Simulation summary

Crystal, Space group, Case, Method, Result
Ba2SrCaSeS3, Pm, -, PBEsol, bulk modulus 49 GPa
MgCd5S6, "P3m1, no. 156", "Va_Cd (q = 0) (site 5 of 5), 48-atom cell", PBEsol, calculated widest gap near the Fermi level 1.295 eV; calculated gap between filled and empty levels 0.000 eV